At the r²SCAN+rVV10 level, FrCl$_{4}$ in P1 shows a heat of formation of -1.1 eV per atom.
According to r2SCAN, MgTi4SnC2 in P-6m2 has a V/N of 15 Å³ per atom.
According to HSE06, Li$_{2}$MnSnO$_{4}$ in I$\bar{4}$m2 has a theoretical E$_{g}$ of 2.0 eV.
According to r2SCAN, LaNi2Al in R-3m has a modulus of rigidity (G) of 31.6 GPa, an E of 84.7 GPa, a negative ratio of transverse to axial strain of 0.34, a mass per unit volume of 6.38 g/cm3, a modulus of hydrostatic compression of 86.9 GPa and an A$_{U}$ of 1.7.